Simulation summary

compound & theory & remark & result \\
\hline
silver adatom on rhodium (111) & transition-state theory on r²SCAN+rVV10 with PBEsol's prefactor & this method missed its lab check on barriers; the slab's magnetism may be an artefact; only a scale, as the barrier is under 3 kT & k_hop per path along the easiest direction (T = 100 °C) 8.9e+10 s⁻¹; k_hop per path along the easiest direction (T = 250 °C) 1.9e+11 s⁻¹; k_hop per path along the easiest direction (T = 400 °C) 2.9e+11 s⁻¹ \\
single cobalt adatom on Cu(111) whose surface layer is a quarter Ag & transition-state theory on PBEsol with r²SCAN+rVV10's prefactor & not checked against measurements; the added element's arrangement is assumed & k_hop per path along the easiest direction (T = 25 °C) 6100 s⁻¹; k_hop per path along the easiest direction (T = 100 °C) 370000 s⁻¹; k_hop per path along the easiest direction (T = 250 °C) 3.9e+07 s⁻¹; k_hop per path along the easiest direction (T = 400 °C) 5.1e+08 s⁻¹ \\